Computed values

1. adsorbed MoO2Br2 on the silicon-terminated (110) surface of Mo3Si already bearing 3.7 N(CH3)2 per square nanometer, 1.35 nm² surface supercell: RPBE//rev-vdW-DF2 (remark: the same calculation in rev-vdW-DF2 missed its lab check on clean surfaces; the layer rearranges into a higher form than its reference, and a lower one may exist; the search may have missed a lower arrangement of the layer) E_ads (negative if bound) 0.59 eV